According to r2SCAN, YAl₂InO₆ (yttrium aluminum indium oxide) [R3̄, no. 148] has an electron effective mass m* of 0.40 mₑ.
According to PBEsol, Zr2Sb [P4/nmm] has an atomic volume of 21.9 Å3/atom.
At the GW (G0W0 from HSE06) level, barium oxide (BaO) [P6₃/m, no. 176] shows a computed band gap of 2.88 eV. Measurements on BaO (NaCl structure, Fm-3m) find a band gap of 3.98 eV (2 K, direct, at X).
According to SCAN, Ti₄InAlC₂ (titanium indium aluminum carbide) [P6̄m2, no. 187] has a formation enthalpy of -0.83 eV per atom.